AM05 gives HfV3O8 (Immm) (remark: doubtful: it includes the strain energy of another functional's geometry) an excess enthalpy over a mechanical mixture of P42/mnm VO2 and P42/mnm HfO2 of 68.01 meV per atom.